First-principles data

InGaZnO₄ in a low-density amorphous state at 4.75 g/cm³, 9 non-hydroxyl O atoms (those within 4 Å of the defect) at interstitial H (charge -1; as a hydroxyl; nearest metals In at 2.5 Å, Zn at 2.6 Å, In at 2.8 Å, Zn at 2.8 Å and Zn at 2.8 Å)
functional: r2SCAN
remark: not checked against measurements; a learned potential made the glass; metals trap two of the electrons, and in HSE06 such forms are almost never as stable as charge +1; includes a lasting rearrangement of the glass; without the cell's charged background, about 0.2 eV higher per unit of positive charge
site-averaged initial-state O 1s CLBE shift relative to the same sites without the defect: -0.05 eV